First-principles data

| crystal | symmetry | case | functional | remark | calculated maximum gap around the Fermi energy [eV] | calculated energy separation between the highest filled and lowest empty states [eV] |
|---|---|---|---|---|---|---|
| KNbO3 | Pm | Al substituting for Nb, 1 in 8 | DFT-HSE06 | doubtful: the cells may differ in a second way, such as a distortion that only some of them made, so their differences needn't come from the stated change | 2.153 | 0.177 |
| Cd1 S6 Se2 Zn7 | P3m1, no. 156 | - | DFT-HSE06 | - | 2.485 | 2.485 |
| Al4 As7 In4 P1 | R3m, no. 160 | neutral As vacancy (site 5 of 7), 48-atom cell | HISS | - | 0.515 | 0.000 |
| S4 Sn1 Zr1 | C2/m, no. 12 | neutral S vacancy (next to 2 Sn and 1 Zr), 36-atom cell | HSE06+D3(BJ) | - | 1.658 | 0.000 |